crystalline germanium (Fd-3m) with 6.8×10²⁰ cm⁻³ of magnesium impurities occupying 1.56% of the lattice sites, periodic array of neutral dopants, at the undoped r2SCAN lattice, no spin-orbit coupling, conduction band edge taken at L / TASK on r2SCAN geometries (remark: the same calculation in HSE06 missed its lab check) / rise of the absorption edge (undoped host with as many holes in rigid bands): 0.974 eV / optical effective mass (undoped host with as many holes in rigid bands): 0.297 m_e / unscreened plasma energy (undoped host with as many holes in rigid bands): 2.52 eV
amorphous In-Zn oxide (In:Zn = 1:2), In atom (neighbours O at 2.08, 2.12, 2.14 and 2.18 Å; H at 1.87 Å; nearest metal In at 3.10 Å; 1.87 Å from the defect) at an O vacancy holding two H (charge +2; as one H on metal and a hydroxyl; the missing O was bonded to 2 In and 2 Zn; nearest metals In at 2.1 Å, Zn at 2.1 Å, Zn at 2.4 Å, In at 2.8 Å and Zn at 3.0 Å) / HSE06 ΔSCF on r2SCAN geometries (remark: not checked against measurements; a learned potential made the glass; without the cell's charged background, about 0.2 eV higher per unit of positive charge) / core-level In 3d binding-energy shift (relative to its element's mean in the defect-free film): 0.03 eV
excess argon atom in a-WN, mean over cells, most stable site half filled in equilibrium with ideal Ar gas / r²SCAN (remark: not checked against measurements; a most stable site has a host atom moved to another place, and a lower one may have been missed; a learned potential made the glass) / log10 of the gas pressure in bar (25 °C): 71.5 / log10 of the gas pressure in bar (100 °C): 58.5 / log10 of the gas pressure in bar (400 °C): 35.4
zirconium silicate in I41/amd, no. 141, Al-for-Si substitution neighboring a vacancy on the O sublattice (AlSi–VO), charge 0, spin 1/2, about Cs symmetry / PBEsol on HSE06 geometries / net spin on all the Al atoms: 0.37 electrons / net spin on all the O atoms: 0.31 electrons / net spin on all the Si atoms: 0.01 electrons / net spin on all the Zr atoms: 0.31 electrons
clean monoclinic ZrO2(-111) slab, surface Zr atom (bonded to 7 O, and to F of the adsorbate; 1.4 Å below the adsorbate-free surface's top heavy atom) beside reacted CF2 (split into CF (on O and Zr) and F (on Zr)), coverage 0.75 per nm² / HSE06 ΔSCF on r2SCAN+rVV10 geometries (remark: its lab check passed, but had no case like this; other products may be lower; less sure for a transition metal in a compound) / core-level Zr 3d5/2 binding-energy shift (relative to the substrate's own line): -0.24 eV
bare W(110), band of the bend of CH bonded to two C and three W (mixed with the skeletal bend at CH bonded to two C and three W; bend of CH bonded to two C and two W; the 3rd highest in wavenumber of 3 such; one mode per cell) at the reacting site after the step RuCp2 → Ru(C5H5)* + C5H5*, 1.1 nm² cell / rev-vdW-DF2 (remark: such values missed their lab check in r2SCAN+rVV10; the product may have lower forms) / harmonic wavenumber: 727 cm-1
NH2/NH-terminated β-Si3N4(0001) (6.0 NH2 nm⁻², 6.0 NH nm⁻²), band of the symmetric N-H stretch of weakly hydrogen-bonded NH2 bonded to Hf and Si (one mode per cell) at the reacting site after the step N-H* + Hf(NMe2)4 → N-Hf(NMe2)3* + HNMe2, 1.5 nm² cell / GGA-PBEsol (remark: not checked against measurements; the product may have lower forms) / infrared intensity (per cell, field normal to the surface): 0.0 km/mol
β-gallium oxide in C2/m, no. 12, C-for-O substitution neighboring a Ca-for-Ga substitution (CO–CaGa), charge 0, spin 1/2, on the O site with 3 Ga at a mean 1.91 Å and the Ga site with 6 O at a mean 2.00 Å, about C1 symmetry, nucleus: Ga with 3 O at 1.84 to 1.87 Å and 1 C at 1.95 Å, 1.95 Å from the atom with the most spin / DD-PBE0 on HSE06 geometries (remark: the isotropic part lacks core polarization) / isotropic ⁶⁹Ga hyperfine coupling a: -108 MHz / axial ⁶⁹Ga hyperfine coupling b (A∥ = a + 2b): 8.98 MHz
bare Cu(110) surface, surface Cu atom (bonded to 11 Cu, and to Al of the adsorbate; 1.1 Å below the adsorbate-free surface's top heavy atom) beside the adsorbed product of the step AlMe3 → AlMe2* + Me*, coverage 0.93 per nm² / r2SCAN on r2SCAN+rVV10 geometries (remark: the product may have lower forms) / Bader charge of Cu (ground state): -0.25 e / Bader charge of Cu (with the core hole, counting its charge): 0.34 e
α-Ga2O3 (R-3c) doped with Zr on 1.56% of the Ga sites (6.5×10²⁰ cm⁻³), periodic array of neutral dopants, at the undoped r2SCAN lattice, no spin-orbit coupling / LAK on r2SCAN geometries (remark: not checked against measurements) / dopant scattering potential for electrons (rms matrix element times cell volume, between states 0.59 Å⁻¹ apart and 1.04 eV from the band edge): 25 eV Å³
amorphous indium gallium zinc oxide with an atomic ratio of In:Ga:Zn = 1:4:1, O atom (bonded to 3 Ga; 3.67 Å from the defect) at an O vacancy holding one H (charge +1; as H on metal; the missing O was bonded to 1 In, 1 Ga and 2 Zn; nearest metals Zn at 1.9 Å, Zn at 1.9 Å, In at 2.2 Å, Ga at 2.5 Å and Ga at 3.6 Å) / LAK on r2SCAN geometries (remark: such values missed their lab check; a learned potential made the glass) / quadrupole coupling C_Q of ¹⁷O: 5.62 MHz
amorphous In-Ga-Zn oxide (In:Ga:Zn = 1:3:6), 10 non-hydroxyl O atoms (those within 4 Å of the defect) at interstitial H (charge +1; as a hydroxyl; nearest metals Zn at 2.3 Å, Zn at 2.4 Å, Ga at 2.5 Å, Zn at 2.6 Å and Ga at 2.7 Å) / r²SCAN (remark: not checked against measurements; a learned potential made the glass; without the cell's charged background, about 0.2 eV higher per unit of positive charge) / mean initial-state O 1s binding-energy shift (relative to the same atoms without the defect): 0.14 eV
oxygen vacancy near the interface of silicon (001) with SiO2, 0.1 Å into the Si from interface 1, total charge 0, reaction: Si-Si + HF → Si-F + H-Si / r²SCAN (remark: one path at one site in one model; not checked against measurements) / energy of the initial state relative to the neutral site alone and HF in the gas: -0.38 eV / energy of the transition state relative to the neutral site alone and HF in the gas: 1.05 eV / energy of the final state relative to the neutral site alone and HF in the gas: -0.94 eV
α-cristobalite SiO2(101) with 2.4 trimethylsilyl-capped oxygen atoms and 2.4 OH groups per nm², those unreacted C-H bonds that were held in place (27 per cell) around the step O-H* + HfCl4 → O-HfCl3* + HCl, 1.6 nm² cell / finite-field PBEsol (remark: not checked against measurements; one of several forms of this termination; the product may have lower forms; each bond is taken as a local mode) / summed infrared intensity of their stretches (after the step, field normal to the surface): 18 km/mol
hafnium diboride in P6/mmm, no. 191, vacancy-mediated Y diffusion, on Hf's site, paired with a vacancy of Hf / optB86b-vdW on r2SCAN geometries (remark: not checked against measurements; activation energies built on it missed their lab check) / migration barrier (within the (001) plane): 6.41 eV / upper bound on the migration barrier (in all three dimensions): 9.44 eV / top of the highest hop in which the guest moves (above the lowest guest-vacancy pair): 5.18 eV
N2O* dissociation to N2* + O* on Cl/Mo(110) with 8.9 Cl atoms/nm², 1.12 nm² cell / harmonic transition-state theory on optB88-vdW//rev-vdW-DF2 (remark: the same calculation in rev-vdW-DF2 missed its lab check on clean surfaces' barriers; the barrier may be far too high, as the path may not begin at the reactant's lowest pose; the layer rearranges into a higher form than its reference, and a lower one may exist) / log10 of the reaction probability per collision from the gas (300 °C, if the layer doesn't block it): -0.1